DFT results

Task: estimate the r2SCANh result for Li2SrTiO4 [I4mm].
Answer: theoretical least direct gap 3.69 eV, density 3.78 g/cm³ and energy above competing phases 122 meV/atom